First-principles data

[r2SCAN+SOC] HfTi₂NbSi₄ (No. 47), ε_biax = +2.4% in the (001) plane: DOS near EF (about ±0.2 eV) = 0.543 states/eV per atom
[GGA-PBE] ordered Hf₀.₅Ti₀.₅O₂ (No. 65), at the lattice parameters of GeTiO₄ (remark: without LO-TO splitting): highest phonon wavenumber at q = 0 (without LO–TO splitting) = 933 cm-1
[HSE] B₂NP (No. 187): theoretical VBM–CBM gap = 0.77 eV
[GGA-PBE] AgIn (No. 123), ε_biax = -1% in the (100) plane: lowest zone-center optical phonon frequency (negative if imaginary) = 70.25 cm-1